Zr3TiSb4 in P-6m2, P-6m2 order with 50% unlike pairs / mBEEF (remark: doubtful: it includes the strain energy of another functional's geometry) / energy relative to the P3m1 order 0.075 meV/atom
ordered Hf1.5Ti0.5BiAs in P-3m1, P-3m1-type order, 50% pairs of dissimilar atoms / HSE06 (remark: doubtful: it includes the strain energy of another functional's geometry) / energy relative to the P3m1 order 0.136 meV/atom